First-principles data

* AlGa₃N₂P₂ (space group R3m), (11-20) surface plane, 3.5 Å thick: hybrid DFT (HSE06) theoretical energy gap 3.4 eV
* AsGaIn₂P₂ (space group Cm): DFT (PBEsol) electron band mass 0.04 m_0
* AlCaInMg₅ (space group C2/c): DFT (PBEsol) (remark: doubtful: the k-mesh, or the interpolation on it, may be too coarse) cell length a 9.864 Å, unit-cell edge length b 11.69 Å, c 6.868 Å, β angle of the conventional unit cell 110.4 deg
* CrF₆La (space group Fm-3m): PBEsol+U GH 30.14 GPa, modulus of elasticity (Hill average) 80.89 GPa, elastic modulus C11 221.3 GPa, elastic modulus C12 17.46 GPa, elastic modulus C44 8.97 GPa, maximum local spin moment 2.823 μB
* K₂MgSnTe₄ (space group I-42m): SevenNet-l3i5 (machine-learned potential) incompressibility 17 GPa
* Mg2LaSi2 (space group P4/mmm): hybrid DFT (HSE06) density of states N(E) averaged over approximately EF ± 0.4 eV 0.272 states/eV per atom
* LaNi₂O₅Y (space group Pm): r²SCAN+rVV10 alloy formation enthalpy from the P42/m parent compounds La₂Ni₂O₅ and Y₂Ni₂O₅ 13.05 meV per atom
* Ca₃O₁₂Sr (space group C2): MACE-MPA-0 (machine-learned potential) transverse elastic wave velocity in the polycrystal 2.910 km/s, Debye characteristic temperature from elastic data 412.4 K
* P₂S₆Th (space group P4₂/m), neutral missing P atom, periodic cell with 36 atoms: PBEsol0 theoretical largest energy gap near the Fermi level 2.498 eV, theoretical gap between the highest occupied and lowest unoccupied levels 2.498 eV, net spin magnetisation per cell 1 μB, maximum local spin moment 0.269 μB
* MoS₃SeW (space group C2/m), two-dimensional (2D) nanosheet, 2 monolayers: rVV10 ionisation energy 5.7 eV
* PdTiZn₂ (space group F-43m), (110) surface plane, 8.6 Å thick: DFT (PBEsol) E_vac − EF 4.4 eV
* CTaTi₃ (space group C2/m), substitutional N impurity at the C site, 1/6 substitution: SevenNet-0 (machine-learned potential) energy of substitution -2.1 eV